{"formula": "GaNpO₆Y", "sg": "P3̄1c, no. 163", "xc": "r²SCAN", "ΔHf [eV/atom]": -3.0}
{"formula": "Ge₃Pt₄ScSr₂", "sg": "P4̄m2, no. 115", "xc": "r²SCAN", "interband imaginary permittivity ε″ at 3 eV": 12, "interband imaginary permittivity ε″ at 5 eV": 6.7}
{"formula": "Ga6Al", "sg": "P4/nbm", "xc": "r²SCAN", "DOS(EF) [per eV per atom]": 0.41}
{"formula": "NbNiPt₅", "sg": "P4/mmm, no. 123", "xc": "r²SCAN", "net spin moment [μB/atom]": 0.3}
{"formula": "Ag₂Cl₆Pu", "sg": "Pnnm, no. 58", "xc": "r2SCAN+U", "net magnetization [T]": 0.19}
{"formula": "Ag₃Br₄H", "sg": "P2₁, no. 4", "xc": "HSE", "computed band gap Eg [eV]": 2.3}
{"formula": "Ca3EuBr8", "sg": "R-3m", "xc": "r2SCAN+rVV10 shifted to the HSE06 gap", "E_onset (direct absorption, α = 1/μm) [eV]": 3.12, "computed absorption edge offset above Eg [eV]": 0.08, "E_onset (direct absorption, α = 10/μm) [eV]": 7.72, "direct-transition absorption coefficient α(589 nm) [per μm]": 0.00, "ideal PCE at 0.5 μm absorber thickness (direct transitions only) [%]": 3.1}
{"formula": "FrLiTe", "sg": "P4/nmm, no. 129", "xc": "r2SCAN+rVV10", "Bader volume averaged over Fr sites [Å^3]": 45.0, "Bader volume averaged over Li sites [Å^3]": 4.3, "Bader volume averaged over Te sites [Å^3]": 57.5}
{"formula": "Ba6IrCu2", "sg": "Pnnm", "xc": "r²SCAN", "product of resistivity and electron mean free path along the least favourable axis [×10⁻¹⁶ Ω m²]": 58.4}
{"formula": "C17H15N5O2", "sg": "P1", "xc": "r2SCAN+rVV10 shifted to the HSE06 gap", "n(589 nm) at 50° from the a axis": 1.68, "n(589 nm) at 41° from the a axis": 2.00, "refractive index at 589 nm for light polarized at 38° to b": 2.22}
{"formula": "BeBr₄Tl₂", "sg": "P2₁/m, no. 11", "xc": "r2SCAN+rVV10", "CBM effective mass [mₑ]": 0.48}
{"formula": "Rb2PuI2Br4", "sg": "C2/m", "xc": "HSE", "computed minimum direct band gap [eV]": 1.98}
{"formula": "Rh₂Sc₅", "sg": "C2/c, no. 15", "xc": "r²SCAN", "CIE L*": 75, "CIELAB a*": 3, "CIELAB b*": 7, "C*ab": 8}
{"formula": "BaCd₂K₂Te₄", "sg": "C2/m, no. 12", "xc": "r2SCAN+rVV10", "hole effective mass along [001] [mₑ]": 0.38, "hole effective mass along b [mₑ]": 1.0, "effective mass of holes normal to the (100) plane [mₑ]": 5.0}
{"formula": "Na3La2(BO3)3", "sg": "Amm2", "xc": "r²SCAN", "mh* (∥ a) [mₑ]": 2.8, "hole effective mass along b [mₑ]": 6.9, "hole effective mass along [001] [mₑ]": 14}
{"formula": "C₁₄H₁₅N₃OS₂", "sg": "P1̄, no. 2", "xc": "r2SCAN+rVV10 shifted to the HSE06 gap", "long-wavelength index of refraction": 1.85, "ε∞": 3.41, "n(589 nm)": 1.90, "Δn(λ → ∞)": 0.261, "double refraction for 589 nm light": 0.298, "νd": 19}